DFT results

According to DFT (r2SCAN), VFe6Al5 in P2/m, no. 10 has a log moment slope with log volume of 3.32 and a hydrostatic bulk modulus of 114 GPa.
According to DFT (r2SCAN), Ba2AcSbO6 in C2/m, no. 12 has a field gradient Vzz (Sb) of -0.43 ×10²¹ V/m², a field gradient's asymmetry (Sb) of 0.47, a quadrupole coupling size (Sb) of 5.65 MHz and a highest NQR line (Sb) of 1.63 MHz.